{"compound": "tetragonal VCr2Mn3", "space_group": "P4/mmm", "system": "(110) facet, 9.9 Å thick layer", "method": "PBEsol", "electronic density of states near the Fermi level (within about 0.2 eV) [states/eV per atom]": 1.101}
{"compound": "tetragonal CdIn2O4", "space_group": "I4_1/amd", "system": "Se_In center, site fraction 1/8", "method": "r2SCAN", "a [Å]": 6.547, "c-axis length [Å]": 9.269, "atomic volume change ΔΩ/Ω_0 [%]": 2.036}